formula	case	method	remark	quadrupole coupling C_Q of ⁷¹Ga [MHz]	field-gradient asymmetry η
amorphous InGaZnO4	Ga atom (neighbours O at 1.84, 1.84 and 1.94 Å; H at 1.54 Å; nearest metal Ga at 3.04 Å; 1.54 Å from the defect) at an O vacancy holding two H (charge 0; as two H on metals; the missing O was bonded to 2 In and 1 Ga; nearest metals In at 2.0 Å, Ga at 2.0 Å, In at 2.9 Å, Ga at 3.6 Å and Ga at 3.9 Å)	LAK on r2SCAN geometries	such values missed their lab check; a learned potential made the glass; includes a lasting rearrangement of the glass	-25.8	0.55